Computed values

At the PBEsol (partly with r2SCAN force constants) + T-matrix level, an interstitial gold atom (Auᵢ) in β-SiC (charge state +1) (remark: not checked against measurements; the defect's scattering is probably a little low; a charged defect's resonance can depend on the cell's size; from a small supercell, whose images affect the defect strongly) shows a frequency of the lowest phonon-scattering resonance, sharp or broad, determined from scattering phase shifts of 2.1 THz.